DFT results

## single adatom of Mo on the W(110) substrate capped with one pseudomorphic Pt layer
transition-state theory on r2SCAN+rVV10 results
remark: not checked against measurements; a lower route may have been missed; functionals disagree on its spin; the added element's arrangement is assumed; the prefactor is assumed, and may be tenfold off
exchange rate per path with a surface atom at 25 °C: 0.00098 s⁻¹
exchange rate per path with a surface atom at 100 °C: 1.4 s⁻¹
exchange rate per path with a surface atom at 250 °C: 5600 s⁻¹
exchange rate per path with a surface atom at 400 °C: 550000 s⁻¹

## single adatom of Co on Cu(100) with one quarter of its top-layer sites taken by Mn
transition-state theory on RPBE with PBEsol's prefactor results
remark: not checked against measurements; the added element's arrangement is assumed; the prefactor is assumed, and may be tenfold off
exchange rate per path with a surface atom at 25 °C: 2.6 s⁻¹
exchange rate per path with a surface atom at 100 °C: 740 s⁻¹
exchange rate per path with a surface atom at 250 °C: 470000 s⁻¹
exchange rate per path with a surface atom at 400 °C: 1.7e+07 s⁻¹

## Mo/Ru(10-10) (single adatom)
transition-state theory on r2SCAN+rVV10 with PBEsol's prefactor results
remark: this method missed its lab check on barriers; the slab's magnetism may be an artefact; the prefactor is assumed, and may be tenfold off
exchange rate per path with a surface atom at 25 °C: 8.2e-16 s⁻¹
exchange rate per path with a surface atom at 100 °C: 2.9e-10 s⁻¹
exchange rate per path with a surface atom at 250 °C: 0.00064 s⁻¹
exchange rate per path with a surface atom at 400 °C: 2.1 s⁻¹

## single adatom of Ru on Ta(110) with one quarter of its top-layer sites taken by Ni
transition-state theory on PBEsol results
remark: not checked against measurements; the added element's arrangement is assumed; the prefactor is assumed, and may be tenfold off
exchange rate per path with a surface atom at 25 °C: 4.4e+09 s⁻¹
exchange rate per path with a surface atom at 100 °C: 1.6e+10 s⁻¹
exchange rate per path with a surface atom at 250 °C: 7.3e+10 s⁻¹

## single adatom of Cu on Mo(110) with one quarter of its top-layer sites taken by Au
transition-state theory on r2SCAN+rVV10 results
remark: not checked against measurements; the added element's arrangement is assumed; the prefactor is assumed, and may be tenfold off
exchange rate per path with a surface atom at 25 °C: 8600 s⁻¹
exchange rate per path with a surface atom at 100 °C: 420000 s⁻¹
exchange rate per path with a surface atom at 250 °C: 3.5e+07 s⁻¹
exchange rate per path with a surface atom at 400 °C: 4.1e+08 s⁻¹

## W/Rh(100) (single adatom)
transition-state theory on PBEsol with r2SCAN+rVV10's prefactor results
remark: the same calculation in r2SCAN+rVV10 missed its lab check on barriers; the adatom is metastable, as it's lower once it enters or rearranges the surface; the prefactor is assumed, and may be tenfold off
exchange rate per path with a surface atom at 25 °C: 0.0025 s⁻¹
exchange rate per path with a surface atom at 100 °C: 2.5 s⁻¹
exchange rate per path with a surface atom at 250 °C: 6700 s⁻¹
exchange rate per path with a surface atom at 400 °C: 530000 s⁻¹

## lone Ir adatom on an In-doped Ir(111) surface (1/4 of top-layer sites substituted)
transition-state theory on PBEsol with r2SCAN+rVV10's prefactor results
remark: not checked against measurements; the added element's arrangement is assumed; the prefactor is assumed, and may be tenfold off
exchange rate per path with a surface atom at 25 °C: 2.6e-09 s⁻¹
exchange rate per path with a surface atom at 100 °C: 3.7e-05 s⁻¹
exchange rate per path with a surface atom at 250 °C: 2.0 s⁻¹
exchange rate per path with a surface atom at 400 °C: 850 s⁻¹

## Mo/Al(110) (single adatom)
transition-state theory on RPBE with r2SCAN+rVV10's prefactor results
remark: the same calculation in r2SCAN+rVV10 missed its lab check on barriers; the adatom is metastable, as it's lower once it enters or rearranges the surface; the prefactor is assumed, and may be tenfold off; only a scale, as the barrier is under 3 kT
exchange rate per path with a surface atom at 250 °C: 3.1e+11 s⁻¹
exchange rate per path with a surface atom at 400 °C: 5.8e+11 s⁻¹

## single adatom of Ru on Co(0001) with one quarter of its top-layer sites taken by Au
transition-state theory on RPBE results
remark: not checked against measurements; the added element's arrangement is assumed; the prefactor is assumed, and may be tenfold off
exchange rate per path with a surface atom at 25 °C: 3e-11 s⁻¹
exchange rate per path with a surface atom at 100 °C: 1.2e-06 s⁻¹
exchange rate per path with a surface atom at 250 °C: 0.22 s⁻¹
exchange rate per path with a surface atom at 400 °C: 180 s⁻¹

## a single Mo adatom on Pt(100)
transition-state theory on r2SCAN+rVV10 results
remark: this method missed its lab check on barriers; the adatom is metastable, as it's lower once it enters or rearranges the surface; the prefactor is assumed, and may be tenfold off
exchange rate per path with a surface atom at 25 °C: 1.5e+09 s⁻¹
exchange rate per path with a surface atom at 100 °C: 7.8e+09 s⁻¹
exchange rate per path with a surface atom at 250 °C: 5e+10 s⁻¹
exchange rate per path with a surface atom at 400 °C: 1.4e+11 s⁻¹